Computed values

Calculations on MnSI [Pmmn] with r²SCAN+rVV10 yield a rigidity modulus of 15 GPa and a Young's modulus of 38 GPa.
With r²SCAN+rVV10, we obtain for GaIr2Ca2 [Immm] a rigidity modulus of 45 GPa and a Young's modulus of 117 GPa.
Calculations on cubic BAs [F-43m] with r²SCAN yield a rigidity modulus of 137 GPa and a Young's modulus of 310 GPa. As measured, it has a shear modulus of 128 GPa (cubic) and a Young's modulus of 388 GPa (cubic, single crystal).
With PBEsol, we obtain for GaIrHf [P-62m] a rigidity modulus of 84 GPa and a Young's modulus of 220 GPa.
Calculations on Sn5Co3Si [C2/m] with r²SCAN yield a rigidity modulus of 46 GPa and a Young's modulus of 117 GPa.
Calculations on GaCuGeTe4 [I-4] with r²SCAN yield a rigidity modulus of 23 GPa and a Young's modulus of 56 GPa.
Calculations on PdCaAs [Pnma] with r²SCAN yield a rigidity modulus of 40 GPa and a Young's modulus of 104 GPa.
Calculations on DyGdC4 [Cmmm] with PBEsol yield a rigidity modulus of 45 GPa and a Young's modulus of 120 GPa.